Simulation summary

According to r²SCAN+rVV10, orthorhombic Ca2SbF (Cmce) has a m_h* (∥ a) of 0.25 mₑ, a hole effective mass along the c axis of 0.37 mₑ and a m_h* along b of 0.95 mₑ.
According to r2SCAN, triclinic Ca4P6O19 (P-1) has a hole effective mass m_h* at 3° from [001] of 19 mₑ.
At the r2SCAN level, trigonal YSiBO5 (P31) shows a hole eff. mass (ab plane) of 34 mₑ and a hole effective mass along the c axis of 0.97 mₑ.
According to r2SCAN, orthorhombic NaSc(SeO3)2 (Pnma) has a m_h* (∥ a) of 1.1 mₑ, a hole effective mass along the c axis of 2.1 mₑ and a m_h* along b of 7.5 mₑ.
At the r²SCAN+rVV10 level, rhombohedral TlCu2AsBr6 (R-3) shows a hole eff. mass (ab plane) of 3.4 mₑ and a hole effective mass along the c axis of 11 mₑ.
At the r2SCAN level, triclinic BaGeO3 (P-1) shows a hole effective mass along the c axis of 2.5 mₑ and an effective mass of holes at 2° to the a-axis of 31 mₑ.
According to r2SCAN, monoclinic Cs2Ag2PbF6 (C2/m) has a hole effective mass at 12° from the normal to the ab plane of 2.2 mₑ, a m_h* along b of 3.1 mₑ and an effective mass of holes at 12° to the a-axis of 7.9 mₑ.
According to r2SCAN, K3TbSi2O7 (P63/mcm) has a hole eff. mass (ab plane) of 1.6 mₑ and a hole effective mass along the c axis of 11 mₑ.
At the r²SCAN+rVV10 level, rhombohedral Pm2GeCl2 (R-3m) shows a hole eff. mass (ab plane) of 0.69 mₑ and a hole effective mass along the c axis of 12 mₑ.
At the r²SCAN+rVV10 level, K2NaAlBi2 (Ibam) shows a hole effective mass along the c axis of 0.83 mₑ, a m_h* (∥ a) of 1.5 mₑ and a m_h* along b of 13 mₑ.
According to r2SCAN, rhombohedral NaScSeS (R3m) has a hole eff. mass (ab plane) of 0.47 mₑ and a hole effective mass along the c axis of 5.6 mₑ.
According to r2SCAN, rhombohedral In3Al2F9 (R-3c) has a hole eff. mass (ab plane) of 3.1 mₑ and a hole effective mass along the c axis of 7.9 mₑ.
According to r2SCAN, orthorhombic YSeS (Immm) has a m_h* (∥ a) of 0.69 mₑ, a m_h* along b of 1.2 mₑ and a hole effective mass along the c axis of 17 mₑ.
At the r²SCAN+rVV10 level, triclinic C21H15NS2 (P-1) shows a hole effective mass along a direction 17° from [101] of 1.8 mₑ, an effective mass of holes at 16° to the ac-plane normal of 3.7 mₑ and a hole effective mass along a direction 13° from [11−1] of 8.5 mₑ.
According to r2SCAN, monoclinic Ca2ZnWO6 (C2/m) has a m_h* along b of 0.53 mₑ, a hole effective mass m_h* at 7° from [001] of 0.71 mₑ and a hole effective mass at 7 degrees from the direction perpendicular to the bc plane of 19 mₑ.
At the r2SCAN level, PbZrO3 (P4mm) shows a hole eff. mass (ab plane) of 0.53 mₑ and a hole effective mass along the c axis of 1.3 mₑ.
According to r²SCAN+rVV10, hexagonal CaSn2P2 (P63/mmc) has a hole eff. mass (ab plane) of 0.77 mₑ and a hole effective mass along the c axis of 0.15 mₑ.
According to r²SCAN+rVV10, MgHg4Te5 (I-4m2) has a hole eff. mass (ab plane) of 0.49 mₑ and a hole effective mass along the c axis of 0.74 mₑ.
According to r²SCAN+rVV10, rhombohedral FrK2Ag3Bi2 (R-3m) has a hole eff. mass (ab plane) of 0.77 mₑ and a hole effective mass along the c axis of 0.35 mₑ.
According to r²SCAN+rVV10, monoclinic LiBa2LaTe4 (P2/m) has a hole effective mass along a direction 4° from [101] of 0.51 mₑ, a m_h* along b of 1.7 mₑ and a hole effective mass along a direction 3° from [10−1] of 1.9 mₑ.
At the r²SCAN+rVV10 level, C9H7Cl2NO (P-1) shows a hole effective mass along [01−1] of 3.0 mₑ, a hole effective mass along a direction 9° from [011] of 4.8 mₑ and a hole effective mass at 9 degrees from the direction perpendicular to the bc plane of 20 mₑ.